Simulation summary

compound  symmetry  case  method  result
CaNi5Ge3  Cmcm, No. 63  -  r²SCAN  density 7.01 g/cm³; energy above competing phases -7 meV/atom; cohesive energy 4.54 eV/atom; states at Fermi level 0.46 per eV per atom
potassium tetrafluoroferrate(III)  P-6m2, No. 187  -  r²SCAN+U  largest atomic moment 3.94 μB; magnetisation 0.00 T; lead of parallel spins over the best other order -54 meV per magnetic atom
Na2CaZn3As4  Cm  -  r²SCAN+rVV10  volume 20.1 Å³ per atom
UOsSn  F-43m, No. 216  -  GGA-PBE  largest atomic moment 1.61 μB; magnetisation 0.32 T; size of the spin polarisation at Fermi level 12 %; lead of parallel spins over the best other order 64 meV per magnetic atom
sodium auride  Fd-3m, No. 227  -  r²SCAN  shear modulus 12 GPa; Young's modulus 34 GPa
NbSe2Cl2  C2/m, No. 12  -  vdW-DF-cx  exfoliation energy 16.4 meV/Å²
mercuric bromide  Pa-3, No. 205  -  r²SCAN+rVV10  shear modulus 3 GPa; Young's modulus 7 GPa
ZnAu2RhO4  P2/m  compare: mixture  GGA-PBEsol  volume in PBEsol 12.27 Å³ per atom; formation energy in PBEsol -0.704 eV per atom